First-principles data

When NaV2O4 (space group C2/c) is calculated with MS2 (remark: in its own antiferromagnetic order), the net magnetic moment μ is 0.00 μB/atom.